Calculated properties

| crystal | case | method | remark | energy change on desorption of the gaseous product [eV] |
|---|---|---|---|---|
| Si(100)(2×1)-F, one F atop each dimer atom | etch step (*Si)SiF3 + Br(g) → *Si• + SiBrF3(g) (Br• breaking the last Si-Si back bond; once the site has reacted with 2 F2), 1.18 nm² surface cell | RPBE//r2SCAN+rVV10 | not checked against measurements; its electronic state is in doubt | -0.33 |